DFT results

[r²SCAN+rVV10] hydroxylated α-cristobalite SiO2(101) with 4.9 single silanols per nm², reaction O-AlCl2* + H2O + H2O → O-AlCl(OH)* + HCl + H2O (co-reactant's ligand exchange; following O-H* + AlCl3 → O-AlCl2* + HCl; the grafted Al is bonded to one O and one OH of the surface), A = 1.63 nm² per surface cell (remark: the saddle covers only part of the step): zero-point vibrational contribution to the activation energy out of the adsorbed precursor state = -0.08 eV, zero-point vibrational contribution to the energy of the activated complex, relative to the separated reactants = 0.13 eV
[r²SCAN+rVV10] H-covered Si(001)-2×1, reaction Si2H6(g) + H* → Si2H5* + H2(g) (exchange with a surface group; the molecule's Si atom gives one of its own H atoms to the leaving group, and takes the surface's) at a surface Si atom, 2.36 nm² cell: zero-point vibrational contribution to the activation energy out of the adsorbed precursor state = -0.12 eV, zero-point vibrational contribution to the energy of the activated complex, relative to the separated reactants = -0.07 eV, zero-point correction to E_ads before reaction = 0.04 eV, change in zero-point energy from the separated reactants to the separated products = -0.10 eV
[r²SCAN+rVV10] H-passivated Si(001)-(2×1) with −1.5% biaxial in-plane strain, reaction Ge (second layer) + Si (top layer) → Ge (top layer) + Si (second layer) (direct exchange between the top two layers; the two bonded atoms swap places directly, with no adatom or vacancy to help), A = 2.29 nm² per surface cell (remark: a structure isn't fully relaxed): ZPE correction to Ea = -0.08 eV